First-principles data

B-substituted wurtzite Ga₀.₇₅Sc₀.₂₅N (8.33% cation-site substitution), zero stress, one Ga₃₂Sc₁₂B₄N₄₈ special quasirandom structure (SQS) | HSE06 (remark: not checked against measurements) | v_L along c at constant D: 7.56 km s⁻¹
Sc-substituted wurtzite GaN (33.3% cation-site substitution), (0001) epitaxial film, -3% biaxial strain, alloy modeled by one Ga₃₂Sc₁₆N₄₈ SQS | PBEsol (remark: not checked against measurements) | v_L along c at constant D: 7.56 km s⁻¹
La-substituted wurtzite AlN (8.33% cation-site substitution), (0001) epitaxial film, -2% biaxial strain, alloy modeled by one Al₄₄La₄N₄₈ SQS | r²SCAN (remark: not checked against measurements) | v_L along c at constant D: 10.05 km s⁻¹
wurtzite AlN with Ca on 4.17% of the cation sites and O on 4.17% of the anion sites, stress-free, one quasi-random Al46Ca2N46O2 cell | r²SCAN | v_L along c at constant D: 10.75 km s⁻¹
Sc-substituted wurtzite GaN (50% cation-site substitution), (0001) epitaxial film, +3% biaxial strain, alloy modeled by one Ga₂₄Sc₂₄N₄₈ SQS | PBEsol (remark: not checked against measurements) | v_L along c at constant D: 6.60 km s⁻¹
wurtzite AlN with Lu on 8.33% of the cation sites, stress-free, one quasi-random Al44Lu4N48 cell | r²SCAN | v_L along c at constant D: 9.41 km s⁻¹
wurtzite AlN alloyed with Sr and Zr at 25% and 25% of the cation sites, respectively, zero stress, one Al₂₄Sr₁₂Zr₁₂N₄₈ special quasirandom structure (SQS) | PBEsol | v_L along c at constant D: 5.95 km s⁻¹
cation-deficient wurtzite Al₀.₈₃Sc₀.₁₇N with 4.17% of cation sites vacant to compensate O on 12.5% of anion sites, zero stress, one Al₃₈Sc₈N₄₂O₆ special quasirandom structure (SQS) | r²SCAN | v_L along c at constant D: 9.48 km s⁻¹
La-substituted wurtzite Al₀.₆₇Sc₀.₃₃N (8.33% cation-site substitution), (0001) epitaxial film, -2% biaxial strain, alloy modeled by one Al₂₈Sc₁₆La₄N₄₈ SQS | r²SCAN (remark: not checked against measurements) | v_L along c at constant D: 8.36 km s⁻¹
Nd-substituted wurtzite GaN (4.17% cation-site substitution), zero stress, one Ga₄₆Nd₂N₄₈ special quasirandom structure (SQS) | HSE06 (remark: not checked against measurements) | v_L along c at constant D: 7.78 km s⁻¹
wurtzite AlN with Zn on 12.5% of the cation sites and compensating vacancies on 4.17% of the N sites, stress-free, one quasi-random Al42Zn6N46 cell | HSE06 | v_L along c at constant D: 10.06 km s⁻¹
wurtzite AlN alloyed with Zn and Si at 16.7% and 16.7% of the cation sites, respectively, (0001) epitaxial film, +1% biaxial strain, alloy modeled by one Al₃₂Zn₈Si₈N₄₈ SQS | r²SCAN (remark: not checked against measurements) | v_L along c at constant D: 10.11 km s⁻¹
wurtzite GaN with Zn on 16.7% of the cation sites and Zr on 16.7% of the cation sites, stress-free, one quasi-random Ga32Zn8Zr8N48 cell | LDA (remark: not checked against measurements) | v_L along c at constant D: 6.95 km s⁻¹
wz-AlN:La (16.7 at.% of cations) with La in unbroken [0001] columns, fully relaxed Al₄₀La₈N₄₈ supercell | PBEsol | v_L along c at constant D: 9.13 km s⁻¹
Sc-substituted wurtzite GaN (16.7% cation-site substitution), (0001) epitaxial film, -3% biaxial strain, alloy modeled by one Ga₄₀Sc₈N₄₈ SQS | PBEsol (remark: not checked against measurements) | v_L along c at constant D: 7.92 km s⁻¹
yttrium-doped wurtzite Zn₀.₆₇Mg₀.₃₃O (4.17% of the cation sites) with 2.08% compensating cation vacancies, zero stress, one Zn₂₉Mg₁₆Y₂O₄₈ special quasirandom structure (SQS) | r²SCAN+rVV10 (remark: not checked against measurements) | v_L along c at constant D: 6.46 km s⁻¹
wurtzite AlN alloyed with Mg and Ta at 8.33% and 4.17% of the cation sites, respectively, zero stress, one Al₄₂Mg₄Ta₂N₄₈ special quasirandom structure (SQS) | r²SCAN | v_L along c at constant D: 9.91 km s⁻¹
wurtzite AlN with Be on 4.17% of the cation sites and O on 4.17% of the anion sites, stress-free, one quasi-random Al46Be2N46O2 cell | r²SCAN+rVV10 | v_L along c at constant D: 11.20 km s⁻¹
wurtzite-type Al₀.₇₅Sc₀.₂₅N doped with zinc on 4.17% of the cation sites and oxygen on 4.17% of the anion sites, zero stress, one Al₃₄Sc₁₂Zn₂N₄₆O₂ special quasirandom structure (SQS) | PBEsol | v_L along c at constant D: 8.86 km s⁻¹
B-substituted wurtzite Al₀.₆₇Sc₀.₃₃N (2.08% cation-site substitution), zero stress, one Al₃₁Sc₁₆BN₄₈ special quasirandom structure (SQS) | HSE06 | v_L along c at constant D: 8.86 km s⁻¹
wurtzite-type GaN doped with magnesium on 2.08% of the cation sites and oxygen on 2.08% of the anion sites, zero stress, one Ga₄₇MgN₄₇O special quasirandom structure (SQS) | PBEsol (remark: not checked against measurements) | v_L along c at constant D: 7.92 km s⁻¹
Cd-substituted wurtzite ZnO (25% cation-site substitution), zero stress, one Zn₃₆Cd₁₂O₄₈ special quasirandom structure (SQS) | r²SCAN (remark: not checked against measurements) | v_L along c at constant D: 5.81 km s⁻¹
B-substituted wurtzite Al₀.₆₇Sc₀.₃₃N (16.7% cation-site substitution), (0001) epitaxial film, +1% biaxial strain, alloy modeled by one Al₂₄Sc₁₆B₈N₄₈ SQS | PBEsol (remark: not checked against measurements) | v_L along c at constant D: 7.95 km s⁻¹
wurtzite polymorph of AlN, (0001) film, equibiaxial strain +3% (tensile positive) | r²SCAN (remark: not checked against measurements) | v_L along c at constant D: 10.47 km s⁻¹
In-substituted wurtzite GaN (33.3% cation-site substitution), (0001) epitaxial film, +3% biaxial strain, alloy modeled by one Ga₃₂In₁₆N₄₈ SQS | PBEsol (remark: not checked against measurements) | v_L along c at constant D: 6.63 km s⁻¹
wurtzite Al₀.₆₇Sc₀.₃₃N alloyed with Ca and Si at 2.08% and 2.08% of the cation sites, respectively, zero stress, one Al₃₀Sc₁₆SiCaN₄₈ special quasirandom structure (SQS) | r²SCAN | v_L along c at constant D: 8.80 km s⁻¹
wurtzite GaN alloyed with Zn and Si at 8.33% and 8.33% of the cation sites, respectively, (0001) epitaxial film, 0% biaxial strain, alloy modeled by one Ga₄₀Zn₄Si₄N₄₈ SQS | r²SCAN (remark: not checked against measurements) | v_L along c at constant D: 8.17 km s⁻¹
La-substituted wurtzite GaN (25% cation-site substitution), zero stress, one Ga₃₆La₁₂N₄₈ special quasirandom structure (SQS) | PBEsol (remark: not checked against measurements) | v_L along c at constant D: 6.15 km s⁻¹
B-substituted wurtzite Al₀.₆₇Sc₀.₃₃N (8.33% cation-site substitution), (0001) epitaxial film, -2% biaxial strain, alloy modeled by one Al₂₈Sc₁₆B₄N₄₈ SQS | LDA (remark: not checked against measurements) | v_L along c at constant D: 7.98 km s⁻¹
wurtzite AlN alloyed with Zn and Hf at 16.7% and 16.7% of the cation sites, respectively, (0001) epitaxial film, +3% biaxial strain, alloy modeled by one Al₃₂Zn₈Hf₈N₄₈ SQS | LDA (remark: not checked against measurements) | v_L along c at constant D: 7.08 km s⁻¹
wurtzite ZnO with 2.08% of the anions replaced by S, fully relaxed Zn₄₈O₄₇S supercell | HSE06 (remark: not checked against measurements) | v_L along c at constant D: 6.43 km s⁻¹
Er-substituted wurtzite AlN (16.7% cation-site substitution), zero stress, one Al₄₀Er₈N₄₈ special quasirandom structure (SQS) | HSE06 | v_L along c at constant D: 8.28 km s⁻¹